DFT results

Within r2SCAN, Mo segregated at the Σ3 (111)[11̄0] symmetric tilt grain boundary in fcc Cu (area per solute atom of 0.66 nm²) (remark: not checked against measurements) is found to have a ΔE_seg,FS from substitutional bulk Cu, minimum-energy site on either fracture surface, negative if bound of 0.01 eV.